[GW (G0W0 from r2SCAN)] β-divanadium pentoxide: calculated band gap = 2.62 eV; vs expt.: V2O5 (Pmmn): band gap 2.3 eV